First-principles data

## Pt3Pd7 (C2/m), (100) surface, 20.6 Å film
HSEsol results
electronic density of states near the Fermi level (within about 0.2 eV): 1.178 states/eV per atom

## K2N2O5 (P1), point defect Vac_K^× (6-fold site), relative to the pure elements, supercell of 54 atoms
SCAN+rVV10 results
remark: doubtful: it includes the strain energy of another functional's geometry
defect formation energy: 4.70 eV

## Al2MgBa2As4 (C2/m), (010) surface, 4.0 Å slab
hybrid DFT (HSE06) results
theoretical energy gap: 1.87 eV

## Si7C3 (Cm), point defect Sb_Si (site 4 of 7), substituted fraction x = 1/21
r2SCAN+D3(BJ)-ATM results
remark: doubtful: it includes the strain energy of another functional's geometry
substitution energy: 1.61 eV

## In8Te3Se2S3 (Cm), neutral Se vacancy (site 1 of 2), 48-atom cell
DFT (PBEsol) results
electronic density of states near the Fermi level (within about 0.4 eV): 0.344 states/eV per atom

## CsClF (I4/mmm)
PET-MAD-S 1.6+D3(BJ) (machine-learned potential) results
formation energy per atom: -2.07 eV/atom

## WCaO4 (I41/a), (101) surface, 4.7 Å slab
DFT (r2SCAN) results
theoretical energy gap: 5.56 eV

## Ca3ZnO (R-3m), F substituting for O, 1 in 7
DFT (PBEsol) results
substitution energy: 0.56 eV

## Ti2Mo3S5Se5 (Cm)
rVV10 results
formation energy per atom: -0.85 eV/atom

## PdRhIr (P-3m1), (10-10) surface, 9.4 Å slab
r2SCAN+SOC results
remark: doubtful: it includes the strain energy of another functional's geometry
surface energy: 2.38 J m-2

## CrRh (P4/mmm)
HISS results
electronic density of states near the Fermi level (within about 0.2 eV): 0.467 states/eV per atom
⟨vF⟩: 7.314 10⁵ m/s

## SnGe5 (P-3m1), point defect Vac_Sn^×, 36-atom supercell, Ge-rich conditions
DFT (PBEsol) results
defect formation energy: 0.16 eV

## TaWN (P31m), (10-10) surface, 4.5 Å film
optB88-vdW results
WF: 4.16 eV

## TiSi2C3 (Imm2), (100) surface, 9.4 Å slab
hybrid DFT (HSE06) results
surface energy: 2.32 J m-2

## AlB2N3 (P63/mcm), sheet, 2 layers
rVV10 results
energy of cleavage: 0.35 J m-2

## Yb2SnGe2 (P4/mbm), neutral Sn vacancy, 30-atom cell
hybrid DFT (HSE06) results
remark: doubtful
electronic density of states near the Fermi level (within about 0.4 eV): 0.375 states/eV per atom

## PdScP (Pnma), (010) surface, 7.6 Å slab
HISS results
remark: doubtful: it includes the strain energy of another functional's geometry
surface energy: 1.80 J m-2

## SnRh2Y3, (101) surface slab, slab thickness of about 10 Å, indexed in the ordered cell, Rh atoms nearest the surface replaced with Co
BLYP results
WF: 2.37 eV

## SnZrS2Te2 (P3m1), point defect Ga_Sn (next to 6 S), substituted fraction x = 1/8
HSE06+D3(BJ) results
substitution energy: -0.18 eV

## V2Ti2C3N (R-3m), neutral vanadium-on-Ti antisite, 32-atom host supercell
DFT (PBEsol) results
electronic density of states near the Fermi level (within about 0.4 eV): 0.451 states/eV per atom

## C3Se2Cl4 (P21/m), point defect Vac_Se^×, 36-atom host supercell
DD-RSH-CAM results
theoretical largest energy gap near the Fermi level: 2.842 eV
theoretical energy gap between occupied and unoccupied states: 2.842 eV

## AlIn5As6 (P31m), point defect Vac_As^× (site 1 of 3), relative to the pure elements, supercell of 36 atoms
hybrid DFT (HSE06) results
remark: doubtful: it includes the strain energy of another functional's geometry
defect formation energy: 3.38 eV

## 1T-TiS2, point defect Ge_Ti, substituted fraction x = 1/9
DFT-LDA results
remark: doubtful: it includes the strain energy of another functional's geometry
substitution energy: 4.05 eV

## UCrC2 (Pnma), Si substituting for C (6-fold site), 1 in 16
PET-OMat-S (machine-learned potential) results
substitution energy: 2.27 eV